TaPd2 (Immm), Ti substituting for Pd, 1 in 18 | PET-OMat-S (machine-learned potential) | energy of substitution 1.1 eV
Ti4SnPN2 (P-6m2), (11-20) surface, 7.8 Å film | vdW-DF3-opt2 | density of states within about 0.2 eV of the Fermi energy 0.578 states/eV per atom
BaCu8P4 (P-1, No. 2), Zn substituting for Cu (Zn(Cu)) (11-fold site), 1 out of 16 | r²SCAN+SOC (remark: doubtful: it includes the strain energy of another functional's geometry) | energy of substitution 0.1 eV
ZnO (zinc(II) oxide) (Pnma, No. 62) | GGA-PBEsol | computed direct band gap 0.761 eV [lab value: ZnO (P63mc): band gap 3.34 eV]
Y2Pd2Pt4Si (C2/m) | PET-MAD-S 1.6 (machine-learned potential) (remark: doubtful: the cell and its end members may not have kept one structure) | formation energy referenced to the R-3m phases of Y2Pt6Si and Y2Pd6Si -18.89 meV/atom
La9In3N2 (P-3m1, No. 164), neutral C at an interstitial site (C(i)), supercell of 28 atoms | optB88-vdW | density of states within about 0.4 eV of the Fermi energy 0.692 states/eV per atom
Sc2HfZn6 (P6/mmm), (10-10) surface, 6.4 Å film | r²SCAN | E_vac − EF 4.3 eV
RhAuIn4 (101) surface (P4/mmm, No. 123), 3.7 Å thick | BLYP | density of states within about 0.2 eV of the Fermi energy 0.636 states/eV per atom
CoSi (P21/c), (001) surface, 9.0 Å film | GGA-PBEsol | density of states within about 0.2 eV of the Fermi energy 0.506 states/eV per atom
YNi3AlB (P6/mmm) | LDA | density of states within about 0.4 eV of the Fermi energy 0.626 states/eV per atom
FeIr3Ga2 (P4/mmm), (101) surface, 11.4 Å film | mBEEF | density of states within about 0.2 eV of the Fermi energy 0.423 states/eV per atom | spin polarization ratio near the Fermi energy -17.46 % | largest single-site spin moment (m_max) 3.331 Bohr magnetons
Ca2Pd6Sb3 (P31m) | GGA-PBEsol | density of states within about 0.4 eV of the Fermi energy 0.409 states/eV per atom
GaAlB2N4 (P3m1, No. 156), Ge substituting for Ga (Ge(Ga)) (site 1 of 2), Ge doping level: 12.5% | r²SCAN+D3(BJ) | computed largest energy gap near the Fermi level 2.305 eV | computed ε(lowest unoccupied) − ε(highest occupied) 0.000 eV
Re2SSe2Te (P-1, No. 2), Cr substituting for Re (Cr(Re)) (next to 3 Re, 1 S, 3 Se and 2 Te), 1 out of 12 | rVV10 | total magnetic moment per cell 1 Bohr magnetons | largest single-site spin moment (m_max) 1.115 Bohr magnetons
MgGa2Te4 (R-3m, No. 166), 2D slab, 1L | HISS | CBM depth below vacuum 3.9 eV
Pd2Ga2Al (10-10) surface (P-3m1, No. 164), 11.0 Å thick | optPBE-vdW | density of states within about 0.2 eV of the Fermi energy 0.394 states/eV per atom
TiMnIrSn (F-43m), (110) surface, 8.7 Å film | r²SCAN+rVV10 (remark: doubtful) | magnetic moment 1.0 μ_B/atom
Co2Te2ClBr (Pmm2, No. 25) | r²SCAN+rVV10 | ΔEf -0.4 eV per atom
WMo2Al (P42/mmc) | r²SCAN | single-crystal elastic constant C33 496.5 GPa | single-crystal elastic constant C44 115.2 GPa | Poisson's ratio (Hill) 0.266 | longitudinal wave velocity of the polycrystalline aggregate 6.256 km/s | aggregate shear-wave velocity VS 3.535 km/s | ΘD (elastic) 472.5 K
V2O5 (vanadia) (P-1, No. 2), Re substituting for vanadium (Re(V)) (5-fold site), 1 out of 8 | rVV10 (remark: doubtful: differences from other cells or methods may come from unequal k-meshes, smearings or other settings) | largest single-site spin moment (m_max) 0.338 Bohr magnetons
Pd2AsTe (P21/c, No. 14) | MS-PBEl (remark: doubtful: it includes the strain energy of another functional's geometry) | ΔEf -0.4 eV per atom
beta-LaYbS3, Ba substituting for La (Ba(La)), 1 out of 6 | HSE06 (remark: doubtful: it includes the strain energy of another functional's geometry) | energy of substitution 2.9 eV
La2Ni4AgP3 (P-4m2, No. 115), neutral Ag-on-Ni antisite (Ag(Ni)) (site 3 of 3), supercell of 30 atoms | WC | density of states within about 0.4 eV of the Fermi energy 0.545 states/eV per atom
Co4MnAlGa2 (P4/mmm, No. 123) | HSEsol | density of states within about 0.4 eV of the Fermi energy 0.434 states/eV per atom | spin polarization ratio near the Fermi energy -42.99 % | largest single-site spin moment (m_max) 3.639 Bohr magnetons